Crystal, Symmetry, System, Method, Theoretical energy gap [eV]
ScSi2, P21/m, constrained to the TiSi2 lattice, HSE06, 0.0